DFT (r2SCAN) predicts that cubic aluminum nitride (#216) (in tension along [111], other stresses relaxed) has a Young's modulus E in the linear elastic regime of 454 GPa.
DFT (r2SCAN) gives cubic AlMo3 (#223) (Cr3Si-type structure, in tension along [100], other stresses relaxed) a Young's modulus E in the linear elastic regime of 392 GPa.
DFT (r2SCAN) predicts that hexagonal tungsten carbide (#187) (WC-type structure, in compression along [2-1-10], other stresses relaxed) has a Young's modulus E in the linear elastic regime of 643 GPa.